Compound; Space group; Case; Method; Vacuum work function [eV]
Y2Pt6P; R-3m; (10-11) surface, 14.0 Å film; HISS; 4.19
BaCuGa2; Cmcm; (001) surface, 10.6 Å film; HSE12s; 3.63
AgAuCl4; -; Hg substituting for Ag in a sheet, 1 in 6; HSE06; 5.83
TaCo2Ni; -; (100) film, about 9 Å thick, with Ru for the outermost Co; PBEsol; 4.76